DFT results

Within r2SCAN, W substituting for Cr (12-fold site) in Cr23C6 in Fm-3m (1 in 23) is found to have a ΔE_sub of 0.7 eV.
Within mBEEF, a Cu dopant on a Ni site in Ti2NiB2 in P4/mbm (on 1 of 8 sublattice sites) (remark: doubtful: it includes the strain energy of another functional's geometry) is found to have a ΔE_sub of 0.9 eV.
Within r²SCAN+SOC, a Se dopant on a S site (site 2 of 3) in Ag2GeSbS4 in Pmn21 (on 1 of 16 sublattice sites) (remark: doubtful: it includes the strain energy of another functional's geometry) is found to have a ΔE_sub of -0.1 eV.
Bi substituting for V in V3Co in Pm-3n (1 in 24) was studied in MACE-MPA-0 (machine-learned potential), where its ΔE_sub equals 1.6 eV.
Within HSE06, Nb substituting for W in WO3 in P212121 (1 in 8) (remark: doubtful: the run may have ended in a false, metastable or unconverged electronic or spin state) is found to have a ΔE_sub of 0.7 eV.
Ga substituting for Al (next to 2 Al) in Y3CuAl3 in P-1 (1 in 12) was studied in LDA (remark: doubtful: it includes the strain energy of another functional's geometry), where its ΔE_sub equals -0.7 eV.
Within r²SCAN+SOC, a Si dopant on an In site in ordered LaAg2In0.5Ga1.5 in P-4m2 (on 1 of 4 sublattice sites) (remark: doubtful: it includes the strain energy of another functional's geometry) is found to have a ΔE_sub of 0.2 eV.
Within PBEsol, O substituting for S (site 2 of 4) in Cd8S4SeTe3 in Pm (1 in 8) is found to have a ΔE_sub of -0.1 eV.
Bi substituting for Te (site 2 of 3) in Cd5ZnSe3Te3 in P3m1 (1 in 9) was studied in MACE-MPA-0 (machine-learned potential), where its ΔE_sub equals 1.5 eV.
Within PBEsol, a Nb dopant on a Ta site in TiTaGe in I4/mmm (on 1 of 10 sublattice sites) is found to have a ΔE_sub of -0.2 eV.
Cd substituting for Zn in ZrCo2Zn in P4/mmm (1 in 8) was studied in BEEF-vdW (remark: doubtful: it includes the strain energy of another functional's geometry), where its ΔE_sub equals 0.9 eV.
W substituting for As in Cu3AsS2Se2 in Fmm2 (1 in 4) was studied in r2SCAN, where its ΔE_sub equals -0.7 eV.
Within PBEsol, a Mn dopant on a Ti site in Ti3Zn3N in Fd-3m (on 1 of 12 sublattice sites) is found to have a ΔE_sub of 1.3 eV.
Within r²SCAN+D3(BJ)-ATM, Pt substituting for Ir in CaIrO4 in P21/c (1 in 4) (remark: doubtful: it includes the strain energy of another functional's geometry) is found to have a ΔE_sub of 1.5 eV.
Within MACE-MPA-0 (machine-learned potential), Ge substituting for As (next to 1 Cs, 3 K and 7 Rb) in CsRb3K2As2 in P3m1 (1 in 8) is found to have a ΔE_sub of 1.6 eV.
A Ca dopant on a Rb site in Rb2LiInF6 in Fm-3m (on 1 of 8 sublattice sites) was studied in HSE06 (remark: doubtful: it includes the strain energy of another functional's geometry), where its ΔE_sub equals -0.2 eV.
A Ge dopant on a P site (site 2 of 4) in In2GaP2As in Cm (on 1 of 12 sublattice sites) was studied in PET-MAD-S 1.6 (machine-learned potential), where its ΔE_sub equals 1.5 eV.
A S dopant on a Te site (site 3 of 3) in Ag2SnTe3 in Cc (on 1 of 18 sublattice sites) was studied in PBEsol, where its ΔE_sub equals -0.2 eV.
Within PBEsol+D3(BJ), Sb substituting for Mg in Li2CaMgCl6 in R3 (1 in 4) (remark: doubtful: it includes the strain energy of another functional's geometry) is found to have a ΔE_sub of 5.1 eV.
A Br dopant on a B site (6-fold site) in Ru2B3 in P63/mmc (on 1 of 24 sublattice sites) was studied in PBEsol, where its ΔE_sub equals 6.9 eV.
Within rev-vdW-DF2, As substituting for Te (site 1 of 2) in TiTe2 in P63mc (1 in 16) (remark: doubtful: it includes the strain energy of another functional's geometry) is found to have a ΔE_sub of 0.7 eV.
Within BEEF-vdW, an Ir dopant on a Pt site (4-fold site) in Y2Pt3CuGe4 in C222 (on 1 of 9 sublattice sites) (remark: doubtful: it relaxed to a cell whose proportions differ from the given one's by over 8%) is found to have a ΔE_sub of 0.5 eV.
Within PET-OMat-S (machine-learned potential), Cd substituting for Al in τ-MnAl in P4/mmm (1 in 16) is found to have a ΔE_sub of 1.8 eV.
A Te dopant on an In site in In2Si2O7 in C2/m (on 1 of 10 sublattice sites) was studied in PBEsol, where its ΔE_sub equals 4.0 eV.